Simulation summary

| crystal | space group | experiment | method | result |
|---|---|---|---|---|
| LiCu | Pm-3m, cubic | - | r²SCAN | density 4.73 g/cm³; energy relative to competing phases 126 meV per atom; cohesion energy 2.64 eV atom⁻¹; electronic density of states at the Fermi level N(EF) 0.29 per eV per atom |
| ReB | Pnma, orthorhombic | - | r²SCAN | density 16.45 g/cm³; energy relative to competing phases 246 meV per atom; cohesion energy 6.99 eV atom⁻¹; electronic density of states at the Fermi level N(EF) 0.41 per eV per atom |
| Pd16AlBi7 | P4/mmm, tetragonal | - | r²SCAN | density 12.17 g/cm³; energy relative to competing phases 65 meV per atom; cohesion energy 3.82 eV atom⁻¹; electronic density of states at the Fermi level N(EF) 0.40 per eV per atom |
| AgMgCl3 | R-3, rhombohedral | - | r2SCAN+rVV10 | density 3.62 g/cm³; energy relative to competing phases 18 meV per atom; cohesion energy 3.37 eV atom⁻¹ |
| Er6PtCl10 | P-1, triclinic | - | r2SCAN+rVV10 | density 5.72 g/cm³; energy relative to competing phases 27 meV per atom |
| Mg15Zn16Al2Si31P64 | C2, monoclinic | - | LAK | density 2.77 g/cm³; energy relative to competing phases 18 meV per atom |
| NiPtGe2 | Pmn21, orthorhombic | - | r²SCAN | density 11.06 g/cm³; energy relative to competing phases 24 meV per atom; cohesion energy 4.88 eV atom⁻¹; electronic density of states at the Fermi level N(EF) 0.30 per eV per atom |
| ReB2-type WB2 | P63/mmc, hexagonal | WB2 (hexagonal): density 12.75 g/cm³ | r²SCAN | density 11.93 g/cm³; cohesion energy 7.15 eV atom⁻¹; electronic density of states at the Fermi level N(EF) 0.107 per eV per atom |
| LiAgCdSiO4 | I-4, tetragonal | - | r2SCAN+rVV10 | density 5.46 g/cm³; energy relative to competing phases 31 meV per atom; cohesion energy 4.75 eV atom⁻¹ |
| Ba2ZnTeF4 | Pm, monoclinic | - | r²SCAN | density 5.24 g/cm³; energy relative to competing phases 51 meV per atom; cohesion energy 4.64 eV atom⁻¹ |
| Ba3PtZrS6 | Cc | - | r²SCAN | density 5.09 g/cm³; cohesion energy 5.12 eV atom⁻¹ |
| La3Al | I4/mmm, tetragonal | La3Al (hexagonal, P63/mmc): density 5.971 g/cm³ (X-ray density) | GGA-PBEsol | density 6.41 g/cm³; energy relative to competing phases 24 meV per atom; electronic density of states at the Fermi level N(EF) 1.27 per eV per atom |